scission of surface-bound Ti(HF)NF3 into surface-bound TiNF3 and HF on the N/Ti termination of TiN(100); harmonic transition-state theory on r2SCAN+rVV10//rev-vdW-DF2 (remark: the same calculation in rev-vdW-DF2 missed its lab check on barriers; freeing the products takes more than this barrier; a reactant or product has no intact minimum); log10 of the forward rate constant in s⁻¹ at 200 °C 8.0; log10 of the forward rate constant in s⁻¹ at 300 °C 8.9; log10 of the forward rate constant in s⁻¹ at 400 °C 9.5
clean Cu(111) surface, Mo atom (in MoO2; bonded to 2 O, and to 3 Cu of the surface) of the adsorbed product of the step MoO2Cl* → MoO2* + Cl* (earlier: MoO2Cl2 dissociates at its bond to Cl), at a coverage of 1.14/nm²; r2SCAN on r2SCAN+rVV10 geometries (remark: the product may have lower forms); ground-state QTAIM charge of Mo 1.70 e; Bader charge of Mo with the core hole (hole charge included) 1.25 e; spin magnetic moment localised on the molybdenum site in the ground state (GS) 0.67 μ_B; on-site spin magnetic moment μs of Mo (XPS final state, with core hole) 0.02 μ_B; gain in QTAIM electron population of the adsorbate due to the core hole (exaggerates the charge transfer) 1.22
gaseous SiPhF3, name: trifluoro(phenyl)silane; B2GP-PLYP-D3(BJ)//ωB97X-D3(BJ) (remark: not checked against measurements; the ion is at best metastable; a dipole-bound anion wouldn't show in this basis); EA (adiabatic) -0.15 eV
reaction Ti(N(CH3)2)2Cl2* + H* → Ti(N(CH3)2)2Cl* + HCl* on Al-terminated γ-TiAl(110); r2SCAN+rVV10//rev-vdW-DF2 (remark: the same calculation in rev-vdW-DF2 missed its lab check; the energy of spin polarization is rev-vdW-DF2's; the slab's lower magnetic state isn't used); energy barrier measured from the isolated adsorbed reactants 2.51 eV
neutral Si atom interacting with a neutral In atom in vacuum, lowest electronic state found, relative to the separated-atom limit; scalar-relativistic LDA (remark: not checked against measurements); interaction energy at a separation of 1.2 Å 43.92 eV; interaction energy at a separation of 1.3 Å 28.77 eV; interaction energy at a separation of 1.4 Å 18.74 eV; interaction energy at a separation of 1.5 Å 11.91 eV; interaction energy at a separation of 1.6 Å 7.177 eV; interaction energy at a separation of 1.8 Å 1.635 eV
an isolated pair of neutral He and Rh atoms, lowest electronic state found; scalar-relativistic r2SCAN; E_HOMO at R = 1.3 Å -4.43 eV; E_HOMO at R = 1.4 Å -4.24 eV; E_HOMO at R = 1.5 Å -4.08 eV; E_HOMO at R = 1.6 Å -3.98 eV; E_HOMO at R = 1.8 Å -3.96 eV; E_HOMO at R = 2 Å -4.48 eV
amorphous ternary oxide containing indium and zinc in a mole ratio of 1 to 1, O atom (bonded to 4 In; 2.57 Å from the defect) at an O vacancy holding one H (charge +1; as H on metal; the missing O was bonded to 3 In and 1 Zn; nearest metals Zn at 2.0 Å, In at 2.2 Å, In at 2.2 Å, In at 2.7 Å and Zn at 3.3 Å); LAK on r2SCAN geometries (remark: such values missed their lab check; a learned potential made the glass); nuclear quadrupole coupling constant C_Q of ¹⁷O 2.49 MHz
amorphous Si42C10O64 cell representing H-free SiOC with 9 at.% C, reaction Si-C + HF → Si-F + H-C of one molecule with one Si-C bond, at one 1.89 Å bond picked as typical, with the attacked Si bonded to 3 O and 1 C, and the leaving C to 4 Si at angles of 107°, 114° and 117° to the bond, in the product; r2SCAN+rVV10 (remark: the glass is a bond-switching model); net charge on the attacked Si by Bader partitioning 3.25 e; Bader effective charge of the departing C atom -2.11 e; Bader effective charge of the F atom originating from the molecule -0.86 e; Bader charge q(H) of the transferred atom 0.01 e
monoclinic ZrO2 (space group #14), hydrogen at an interstitial site adjacent to a carbon-on-oxygen substitution (H_{i}–C_{O}), charge -1, at a 4-fold site of O, C1 symmetry, local vibrational mode: the 2nd highest of 2, a bend or wag of H across its bond to C; RPBE at r2SCAN's lattice (remark: the structure may be metastable in r2SCAN); ν_harm 980 cm⁻¹
AlN(10-10), initially unterminated, after 2.2 N/nm² were exchanged for 3 Cl each, 0.93 nm² slab cell; r2SCAN+rVV10; q_Cl from Bader charge analysis, averaged over added Cl with 2 Al in the first coordination shell -0.86 e; mean Cl-Al bond length for added Cl bonded to 2 Al 2.312 Å
tetragonal LuAg2 (space group #139), structure optimized with r2SCAN; r2SCAN with spin–orbit coupling + Boltzmann transport with a constant mean free path (remark: not checked against measurements); three-axis-averaged transverse orbital Δρ/ρ(0) at Bℓ = 100 T nm (ℓ the mean free path) 0.78 %; three-axis-averaged transverse orbital Δρ/ρ(0) at Bℓ = 1000 T nm (ℓ the mean free path) 20 %; ordinary (orbital) longitudinal magnetoresistance averaged over three axes at a field–mean-free-path product of 100 T nm 0.28 %; ordinary (orbital) longitudinal magnetoresistance averaged over three axes at a field–mean-free-path product of 1000 T nm 11 %
Si(001)-(2×1)-H surface, reaction SnH4(g) + H* → SnH3* + H2(g) (exchange with a surface group; the two bonds swap partners) at a surface Ge atom next to Ge, in-plane supercell area 2.36 nm²; transition-state theory on rev-vdW-DF2//r2SCAN+rVV10 (remark: not checked against measurements); log10(rate/s⁻¹) per free site from the gas at 1 Torr, 400 °C -7.9; log10(rate/s⁻¹) per free site from the gas at 1 Torr, 600 °C -5.3; log10(rate/s⁻¹) per free site from the gas at 1 Torr, 800 °C -3.6; log10(rate/s⁻¹) per free site from the gas at 1 Torr, 1000 °C -2.5; log10 k (s⁻¹) for barrier crossing from the adsorbed state, 400 °C 0.4
F⁻-induced Si–Si bond scission in the silicon model cluster SiH(SiH3)2–SiH3 in water, 1 M etchant, +3 explicit H2O, direct reaction, no adduct formed; ωB97M-V/C-PCM//B3LYP-D4 (remark: this method missed its lab check); Gibbs free energy of the reactant complex relative to the separated reactants at 25 °C 36.9 kJ mol⁻¹; Gibbs energy of the first transition state relative to the separated reactants (Si-F forms, Si-O forms and Si-Si breaks, 25 °C) 114.8 kJ/mol; Gibbs free energy of the intermediate (bond cleaved, new group on the central atom) relative to the separated reactants at 25 °C 99.0 kJ mol⁻¹; relative free energy of the second transition structure (H transfer) at 25 °C, with the sum of the isolated reactants set to zero 102.7 kJ mol⁻¹; Gibbs free energy of the product complex relative to the separated reactants at 25 °C -19.5 kJ mol⁻¹
wurtzite CoO(0001) with 5.7 bridging OH per nm² (a model of cobalt's native oxide) versus amorphous SiO2 with 4.1 OH per nm², initial uptake of HfCl4 with no inhibitor, p_precursor = 10 Pa; transition-state theory on r2SCAN+rVV10 (no better than guessing on published processes) (remark: this method missed its lab check on sticking probabilities; first steps on ideal surfaces, not a film's selectivity; one patch of a glass that a learned potential made; the slab has a lower form; this approach missed its lab check on selectivity; uptake on oxidised Co may be too high); log₁₀(r(oxidised Co)/r(SiO2)), T = 150 °C 0.0; log₁₀(r(oxidised Co)/r(SiO2)), T = 250 °C 0.0; log₁₀(r(oxidised Co)/r(SiO2)), T = 350 °C 0.0
neutral Co atom interacting with a neutral Ag atom in vacuum, lowest electronic state found, relative to the separated-atom limit; scalar-relativistic r2SCAN (remark: not checked against measurements; r2SCAN's free Co atom has a configuration that isn't the lowest in CCSD(T)); interaction energy at a separation of 1 Å 131.8 eV; interaction energy at a separation of 1.1 Å 84.06 eV; interaction energy at a separation of 1.2 Å 53.71 eV; interaction energy at a separation of 1.3 Å 34.16 eV; interaction energy at a separation of 1.4 Å 21.64 eV; interaction energy at a separation of 1.5 Å 13.46 eV
freestanding (011)-oriented Hf0.5Zr0.5O2 thin film 8 cation layers thick, cut from the ferroelectric orthorhombic Pca2_1 phase, polar axis along c, alternating Hf/Zr layers, substitution of 2 F for one O, 1 per face per 37 Å² cell, face polarity labels taken from the as-cut slab; PBEsol on r2SCAN+rVV10 geometries (remark: not checked against measurements; the film left that phase as it relaxed, and what it became depends on the search; rough, as the bare film leaves this phase); surface reaction energy for HF on the bare film, per O swapped for 2 F with H2O eliminated (negative if downhill) -1.971 eV
CH3I(ads) on Si-terminated TiSi2(111), C54 phase; detailed balance with unit sticking on rev-vdW-DF2 (remark: this method missed its lab check on binding energies); common logarithm of the desorption rate coefficient k_des in s⁻¹ at 200 °C 9.8; common logarithm of the desorption rate coefficient k_des in s⁻¹ at 300 °C 10.6; common logarithm of the desorption rate coefficient k_des in s⁻¹ at 400 °C 11.2
amorphous ternary oxide containing gallium and zinc in a mole ratio of 5 to 1, Ga atom (neighbours O at 1.85, 1.88 and 1.90 Å; nearest metal Ga at 2.97 Å; 1.68 Å from the defect) with the most spin in its sphere at an O vacancy (charge +1; the missing O was bonded to 3 Ga; nearest metals Ga at 1.7 Å, Ga at 1.8 Å, Ga at 2.3 Å, Ga at 3.4 Å and Ga at 3.4 Å); HSE06 on r2SCAN geometries (remark: a learned potential made the glass; this form is never the stable one in HSE06); s-projected atomic spin population (PAW sphere) 0.110 electrons; np↑ − np↓ within the atomic PAW sphere 0.109 electrons; on-site d spin population (PAW sphere) 0.013 electrons
Si(100)-(2×1), with one H on each dimer atom, band of the rock of CH3 bonded to C (mixed with the C-C stretch of CH2 bonded to C and Si; C-C stretch of CH3 bonded to C; the higher in wavenumber of 2 such; one mode per cell) at the reacting site after the step Si-H* + Si(nPr)(OMe)3 → Si-Si(nPr)(OMe)2* + MeOH, 1.2 nm² cell; r2SCAN+rVV10 (remark: the product may have lower forms); ν̃_harm 908 cm⁻¹; harmonic frequency of the deuterated isotopologue (D replacing H) 715 cm⁻¹
SiGe (F-43m) with Sb on 6.25% of the Ge sites (1.5×10²¹ cm⁻³), ordered alloy, periodic array of neutral dopants, at the undoped r2SCAN lattice, no spin-orbit coupling; r²SCAN (remark: not checked against measurements; the sampled k-points may miss some valleys); EF relative to the CB edge (undoped host, equal number of excess electrons, jellium countercharge) 0.361 eV
the gas-phase dissociative ionization e⁻ + W(C2Me2)(CO)4 → W(CO)4⁺ + MeC≡CMe + 2 e⁻, C2Me2: 2-butyne; PBE0-D3(BJ)//ωB97X-D3(BJ) (remark: not checked against measurements); thermochemical reaction threshold ΔE(0 K) 10.76 eV
amorphous-phase HfO2, θ(F) = 6.7 nm⁻², etch step *HfF5 + *O + HF(g) + H2O(g) → *HfF5-F + *O-H + H2O(g) (HF splitting its H-F bond over HfF5 and O, with H2O as the proton's relay), at a site where one Hf atom starts bonded to F at 1.89, F at 2.06, F at 2.09, F at 2.15, F at 2.16, O at 1.96 Å, 1.19 nm² cell; r2SCAN+rVV10 (remark: one patch of a glass that a learned potential made; one site of one small amorphous model; the surface is metastable, as it has a lower form); ΔZPE of co-adsorption of both reactants, pre-reaction 0.19 eV; zero-point vibrational energy correction to the overall reaction energy, separated reactants to separated products 0.08 eV
amorphous Al2O3 surface with an OH density of 7.2 nm⁻², bis(ethylbenzene)molybdenum adsorbed on a full inhibitor layer of aniline (bound by aniline + OH* → C6H6N* + H2O; 4.5 per nm²), 10 Pa gas pressure, 1.11 nm² cell; transition-state theory on rev-vdW-DF2//r2SCAN+rVV10 (remark: not checked against measurements; crowded by its periodic images; one patch of a glass that a learned potential made; the slab has a lower form; with estimated vibrations); lg θeq for molecular adsorption at 250 °C, with no reactions considered -9.1
polar Pca2₁ ZrO2 with anion-site N at 3.12% and charge-compensating O vacancies at 1.56% of the O sites, Zr32O61N2 supercell, 0% biaxial strain in the (001) film plane, monodomain, long axis in direction 1 and fluorite-referenced polarization in direction 3; r²SCAN (remark: not checked against measurements); e33 -1.10 C m⁻²; e31 -1.57 C m⁻²; e32 -1.65 C m⁻²; e15 -0.23 C m⁻²; e24 0.70 C m⁻²